Calculations on Pt3Cu5 [P2/m, No. 10] with PBE yield a formation energy per atom of -0.1 eV atom⁻¹.
Calculations on Ca3Ag3SbPAs [P-6] with MACE-MPA-0 (machine-learned potential) yield a formation energy per atom of -0.7 eV atom⁻¹.
With PBE, we obtain for Ca2Mn6As5 [I4/mmm] a formation energy per atom of -0.4 eV atom⁻¹.
With PBEsol, we obtain for TaMoSe4 [P-6m2, No. 187] (remark: doubtful: it includes the strain energy of another functional's geometry) a formation energy per atom of -0.8 eV atom⁻¹.
With RPBE, we obtain for HfRu2IrO8 [C2/m, No. 12] (remark: doubtful: it includes the strain energy of another functional's geometry) a formation energy per atom of -1.4 eV atom⁻¹.
With PBE+U, we obtain for Na2Mn2Si2O7 [Ama2] a formation energy per atom of -2.6 eV atom⁻¹.
With PBEsol, we obtain for ScTl2GaSe4 [P2/m] a formation energy per atom of -0.8 eV atom⁻¹.
Calculations on GeYInSe4 [I-4m2] with PBEsol yield a formation energy per atom of -0.8 eV atom⁻¹.
Calculations on SbBPAs [R3m, No. 160] with PET-MAD-S 1.6 (machine-learned potential) yield a formation energy per atom of 0.0 eV atom⁻¹.
Calculations on Na3Cu5O4 [Cm, No. 8] with PBEsol yield a formation energy per atom of -0.8 eV atom⁻¹.
Calculations on HfZr2S6 [Immm, No. 71] with PBE yield a formation energy per atom of -1.3 eV atom⁻¹.
With LDA, we obtain for a 2D slab of ZrSnS2Se2 a formation energy per atom of -0.9 eV atom⁻¹.